Simulation summary

1. orthorhombic BaHOBr (Pnma, No. 62), (0 1 0) face, 10.8 Å film: DFT-r2SCAN electron affinity 1.09 eV
2. alpha-caesium perrhenate (I41/amd, No. 141), (0 0 1) face, 11.0 Å film: DFT-r2SCAN electron affinity 3.19 eV
3. CaBiO2I (I4mm), (100) surface, 4.0 Å film: TASK electron affinity 2.00 eV
4. Ge2O3, sheet: LAK electron affinity 1.74 eV
5. rhombohedral CaS2O6 (R3, No. 146), sheet, 1 layer: r2SCAN+D3(BJ) electron affinity 1.98 eV
6. CaInBr3, (010) film, about 14 Å thick, with Ag for the outermost In: DFT (LDA) electron affinity 3.56 eV
7. monoclinic InGa2AlO6 (C2/c, No. 15), (0 0 1) face, 10.4 Å film: vdW-DF2 electron affinity 5.55 eV
8. InAsS3, sheet: DFT-r2SCAN electron affinity 4.74 eV
9. orthorhombic KSnH (Ama2, No. 40), (1 0 0) face, 11.7 Å film: TASK electron affinity 2.12 eV
10. Cd2HgSSe2 (Cmc21), (010) surface, 3.7 Å film: DFT-r2SCAN electron affinity 3.93 eV
11. Zn3SeTe2 (Cc), (010) surface, 6.3 Å film: HISS+SOC electron affinity 3.32 eV
12. trigonal NaCuBrI (P3m1, No. 156), (11-20) face, 10.8 Å film: DFT-PBEsol electron affinity 2.63 eV
13. rhombohedral Mo4Se7S (R3m, No. 160), sheet, 1 layer: LDA+SOC (remark: doubtful) electron affinity 4.03 eV
14. Pt2SSe3, sheet: DFT-r2SCAN (remark: doubtful) electron affinity 4.61 eV
15. tetragonal MgCd2Hg2Se5 (I-4m2, No. 119), (1 0 0) face, 4.3 Å film: DFT-HSE06 electron affinity 3.75 eV
16. monoclinic Pb2HgO2Cl2 (C2/m, No. 12), (0 1 0) face, 9.7 Å film: MS2 electron affinity 3.11 eV